{"compound": "Mn at the coherent Ir(111)/Ru(0001) interface", "system": "interfacial solute density of one atom per 0.77 nm², 1:1 surface cells in coincidence at 0°, ruthenium layer strained by 0.5% and 0.5%", "method": "r2SCAN", "remark": "not checked against measurements; an idealized interface, with no sites tried inside the Ru", "E_seg,min (from a bulk Ir substitutional site, negative if bound) [eV]": 0.03}
{"compound": "α-AlF3(01-12), five-coordinated site", "system": "reaction Al(OiPr)3* → Al vacancy + Al(OiPr)3(g) at a top Al atom (originally bonded to 5 F), simulation cell with a 1.92 nm² cross-section parallel to the surface", "method": "ωB97M-V//r2SCAN+rVV10", "remark": "not checked against measurements; a state may be metastable", "energy required for desorption of the etch product [eV]": 5.32}